formula & space group & method & remark & result \\
\hline
Rb$_{2}$NbTe$_{3}$O$_{12}$ & R-3m, no. 166 & r²SCAN & - & DOS at E$_{F}$ with SOC 0.17 per eV per atom \\
MoRhPdPt & P4mm, no. 99 & r²SCAN & metallic, and in good metals electrons carry most of the heat & B/G ratio 2.24; longitudinal acoustic velocity 5.25 km/s; shear wave velocity 2.78 km/s; mean sound velocity v$_{m}$ 3.10 km/s; θ$_{D}$ 376 K; κ$_{min}$ 1.0 W m⁻¹ K⁻¹ \\
InSbSe4 & P2/m & r2SCAN+rVV10 & - & shear modulus 17.9 GPa; modulus of elasticity in tension 45.4 GPa; Poisson ratio 0.27; density 5.88 g/cc; inverse volume compressibility 26.4 GPa; universal anisotropic index 3.2 \\
SrCaCuSb$_{2}$ & Cmc2$_{1}$, no. 36 & r2SCAN+rVV10 & - & CIELAB lightness 60; redness (a*) -5; CIELAB b* (+ yellow, − blue) -10; CIELAB chroma 11 \\
MnSn4 & I4/mmm & r²SCAN & - & average volume per atom 25.6 A^3/atom \\
Ca2Nb2O7 & Fd-3m & r²SCAN & - & electron band mass 0.79 m_0 \\
Cs3KTe2O8 & P-3m1 & r²SCAN & - & minimum Te–O interatomic distance 1.81 angstrom; minimum K–O interatomic distance 2.70 angstrom; minimum Cs–O interatomic distance 2.85 angstrom \\
Ag3BiTe3 & R-3 & r2SCAN+rVV10 & - & energy offset between the first and second valence bands 0.03 eV \\
NiPd6Zn2 & P42/mnm & r²SCAN & - & Ni 3d orbital occupancy per atom 8.7; occupied Ni 3d band center relative to the Fermi level -2.26 eV; Pd 4d orbital occupancy per atom 9.5; occupied Pd 4d band center relative to the Fermi level -2.67 eV; Zn 3d orbital occupancy per atom 10; occupied Zn 3d band center relative to the Fermi level -7.02 eV \\
CaMg11Al & C2/m & r²SCAN & - & minimum Mg–Al interatomic distance 2.91 angstrom; nearest-neighbour Mg–Mg distance 2.91 angstrom; minimum Ca–Mg interatomic distance 3.62 angstrom \\
K$_{3}$At$_{2}$Cl & P-3m1, no. 164 & HSE06 & - & calculated minimum direct band gap 3.98 eV; calculated band gap in the presence of spin-orbit coupling 3.05 eV; calculated min. direct gap (incl. SOC) 3.05 eV \\
TaNi12In3 & P4/mmm & r²SCAN & - & calculated bandgap energy 0.00 eV \\
NbVWRu & F-43m, no. 216 & r²SCAN & - & partial DOS of Nb 4d states at E$_{F}$ per eV and Nb atom 0.29; partial DOS of V 3d states at E$_{F}$ per eV and V atom 0.54; partial DOS of W 5d states at E$_{F}$ per eV and W atom 0.19; partial DOS of Ru 4d states at E$_{F}$ per eV and Ru atom 0.31 \\
BaLa$_{4}$Mn$_{5}$O$_{15}$ & C2/m, no. 12 & r2SCAN+U & - & Bader volume averaged over Ba sites 20.3 Å³; Bader volume averaged over La sites 17.6 Å³; Bader volume averaged over Mn sites 7.0 Å³; Bader volume averaged over O sites 11.5 Å³ \\
Y2Ga2Ge & C2/m & r²SCAN & - & Bader volume averaged over Y sites 17.2 Å³; Bader volume averaged over Ga sites 24.5 Å³; Bader volume averaged over Ge sites 26.0 Å³ \\
KAgMnBr$_{4}$ & P2$_{1}$/m, no. 11 & r2SCAN+U+rVV10 & - & Bader volume averaged over K sites 22.4 Å³; Bader volume averaged over Ag sites 21.5 Å³; Bader volume averaged over Mn sites 14.1 Å³; Bader volume averaged over Br sites 37.5 Å³ \\
BaLaCuO$_{4}$ & I4mm, no. 107 & r²SCAN & - & B/G ratio 1.98; longitudinal acoustic velocity 5.54 km/s; shear wave velocity 3.05 km/s; mean sound velocity v$_{m}$ 3.40 km/s; θ$_{D}$ 419 K; κ$_{min}$ 1.1 W m⁻¹ K⁻¹ \\
Ca$_{3}$Au$_{4}$Zn$_{2}$ & C2/m, no. 12 & r²SCAN & - & shear modulus 20.8 GPa; modulus of elasticity in tension 56.4 GPa; Poisson ratio 0.36; density 8.76 g/cc; inverse volume compressibility 61.1 GPa; universal anisotropic index 0.69 \\
YScMg2 & P4/mmm & r²SCAN & - & yttrium site moment 0.04 μB; scandium site moment 0.18 μB \\
C$_{7}$H$_{12}$N$_{4}$O$_{5}$ & P2$_{1}$, no. 4 & r2SCAN+rVV10 shifted to the HSE06 gap & - & optical absorption edge at 1 μm⁻¹ (direct transitions only) 5.37 eV; calculated absorption edge offset above E$_{g}$ 0.05 eV; optical absorption edge at 10 μm⁻¹ (direct transitions only) 5.76 eV; direct contribution to the absorption coefficient at 589 nm 0.00 per μm; ideal PCE at 0.5 μm absorber thickness (direct transitions only) 0.0 % \\
Sr$_{2}$RhPt & Amm2, no. 38 & r²SCAN & - & mean interband ε″ (800–2500 nm) 12 \\
Cs$_{2}$KLaCl$_{6}$ & P2$_{1}$/c, no. 14 & r2SCAN+rVV10 shifted to the HSE06 gap & - & refractive index n (λ → ∞) 1.60; electronic dielectric constant 2.57; index of refraction at 589 nm 1.62; long-wavelength Δn 0.004; birefringence Δn at 589 nm 0.004; V-number 49 \\
V4W4Mo & I4/mmm & r²SCAN & - & spectral width of the hyperbolic regime 0.00 eV; mean interband ε″ (800–2500 nm) 39 \\
CuNiGaF$_{6}$ & P-31c, no. 163 & r2SCAN+U & - & spacing between the uppermost valence band and the next one of like spin 0.00 eV \\